First-principles data

- the gas-phase reaction PCl2(OMe) → PCl2 + OMe: a collision-limit estimate on CCSD(T)//PBE0-D3(BJ) (remark: not checked against measurements) log10 of the upper-bound first-order rate constant (s⁻¹) in the high-pressure limit at 200 °C -21.5, log10 of the upper-bound first-order rate constant (s⁻¹) in the high-pressure limit at 300 °C -14.4, log10 of the upper-bound first-order rate constant (s⁻¹) in the high-pressure limit at 400 °C -9.5
- the gas-phase reaction TeMe(hmds) → TeMe + hmds, hmds: bis(trimethylsilyl)amido: a collision-limit estimate on r²SCAN-D4//PBE0-D3(BJ) (remark: not checked against measurements; spin-orbit coupling is treated only roughly) log10 of the upper-bound first-order rate constant (s⁻¹) in the high-pressure limit at 200 °C -3.7, log10 of the upper-bound first-order rate constant (s⁻¹) in the high-pressure limit at 300 °C 0.4, log10 of the upper-bound first-order rate constant (s⁻¹) in the high-pressure limit at 400 °C 3.2
- gas-phase reaction Ni(vtms)(CO)3 → Ni(vtms)(CO)2 + CO, vtms: vinyltrimethylsilane: a collision-limit estimate on ωB97M-V//PBE0-D3(BJ) (remark: not checked against measurements; at the collision or kT/h limit) log10 of the upper-bound first-order rate constant (s⁻¹) in the high-pressure limit at 400 °C 13.1
- the gas-phase reaction HfCp2(OH)2 → HfCp2(OH) + OH: a collision-limit estimate on r²SCAN-D4//PBE0-D3(BJ) (remark: not checked against measurements) log10 of the upper-bound first-order rate constant (s⁻¹) in the high-pressure limit at 200 °C -31.6, log10 of the upper-bound first-order rate constant (s⁻¹) in the high-pressure limit at 300 °C -22.9, log10 of the upper-bound first-order rate constant (s⁻¹) in the high-pressure limit at 400 °C -16.7
- the gas-phase reaction Ir(Me-amd)(C2H4)2 → Ir(C2H4)2 + Me-amd, Me-amd: N,N'-dimethylacetamidinato: a collision-limit estimate on PBE0-D3(BJ) (remark: not checked against measurements) log10 of the upper-bound first-order rate constant (s⁻¹) in the high-pressure limit at 200 °C -16.0, log10 of the upper-bound first-order rate constant (s⁻¹) in the high-pressure limit at 300 °C -9.7, log10 of the upper-bound first-order rate constant (s⁻¹) in the high-pressure limit at 400 °C -5.3
- gas-phase reaction SiMeCl3 → SiCl3 + Me: a collision-limit estimate on CCSD(T)//PBE0-D3(BJ) (remark: not checked against measurements) log10 of the upper-bound first-order rate constant (s⁻¹) in the high-pressure limit at 200 °C -24.7, log10 of the upper-bound first-order rate constant (s⁻¹) in the high-pressure limit at 300 °C -17.1, log10 of the upper-bound first-order rate constant (s⁻¹) in the high-pressure limit at 400 °C -11.9
- the gas-phase reaction Sn(tBu)4 → Sn(tBu)3 + tBu: a collision-limit estimate on ωB97M(2)//PBE0-D3(BJ) (remark: not checked against measurements) log10 of the upper-bound first-order rate constant (s⁻¹) in the high-pressure limit at 200 °C -5.6, log10 of the upper-bound first-order rate constant (s⁻¹) in the high-pressure limit at 300 °C -0.9, log10 of the upper-bound first-order rate constant (s⁻¹) in the high-pressure limit at 400 °C 2.4
- gas-phase reaction In(NH2)3 → In(NH2)2 + NH2: a collision-limit estimate on CCSD(T)//PBE0-D3(BJ) (remark: not checked against measurements) log10 of the upper-bound first-order rate constant (s⁻¹) in the high-pressure limit at 200 °C -14.5, log10 of the upper-bound first-order rate constant (s⁻¹) in the high-pressure limit at 300 °C -8.8, log10 of the upper-bound first-order rate constant (s⁻¹) in the high-pressure limit at 400 °C -4.8